| formula | case | theory | remark | result |
|---|---|---|---|---|
| 5-coordinated surface site of GaF3 (01-12) | ligand transfer F* + AlCl(CH3)2 → CH3* + AlFCl(CH3), which hands CH3 to a top Ga atom (originally bonded to 5 F), 2.01 nm^2 surface supercell | ωB97M-V//r²SCAN+rVV10 | not checked against measurements | energy of the most strongly bound state found (relative to the separated reactants) -3.16 eV; reaction energy (from the most strongly bound state found to the separated products) 2.74 eV |
| MgF2(110) slab | ligand transfer F* + AlCl2(CH3) → Cl* + AlFCl(CH3), which hands Cl to a top Mg atom (originally bonded to 5 F), 1.58 nm^2 surface supercell | ωB97M-V//r²SCAN+rVV10 | not checked against measurements | energy of the most strongly bound state found (relative to the separated reactants) -2.43 eV |
| fluorinated β-Ga2O3(010) with 11.6 F/nm² | ligand transfer F* + NbCl5 → Cl* + NbFCl4, which hands Cl to a top Ga atom (originally bonded to 3 F and 2 O), 1.37 nm^2 surface supercell | ωB97M-V//r²SCAN+rVV10 | not checked against measurements; the surface is metastable, as it has a lower form | energy of the most strongly bound state found (relative to the separated reactants) -2.74 eV |
| InF3(01-12) slab | ligand transfer F* + Ga(CH3)3 → CH3* + GaF(CH3)2, which hands CH3 to a top In atom (originally bonded to 6 F), 1.17 nm^2 surface supercell | rev-vdW-DF2//r²SCAN+rVV10 | not checked against measurements | energy of the most strongly bound state found (relative to the separated reactants) -1.92 eV; reaction energy (from the most strongly bound state found to the separated products) 1.91 eV |
| sixfold-coordinated site on ScF3(100) | ligand transfer F* + TiCl4 → Cl* + TiFCl3, which hands Cl to a top Sc atom (originally bonded to 6 F), 1.62 nm^2 surface supercell | ωB97M-V//r²SCAN+rVV10 | not checked against measurements | energy of the most strongly bound state found (relative to the separated reactants) -2.11 eV; reaction energy (from the most strongly bound state found to the separated products) 1.85 eV |